Crystal & Case & Theory & Remark & Ni 2p3/2 binding energy shift relative to the substrate peak [eV] \\
\hline
clean Ni(111) & surface Ni atom (bonded to 9 Ni, and to Mo of the adsorbate; 0.1 Å below the adsorbate-free surface's top heavy atom) beside reacted MoO2Cl2 (split into ClMoO2 (on Ni) and Cl (on Ni)), adsorbate coverage of 1.20 per nm² & PBEsol ΔSCF on r2SCAN+rVV10 geometries & its lab check passed, but had no case like this; other products may be lower; about the mean of a spin-split line & 0.58 \\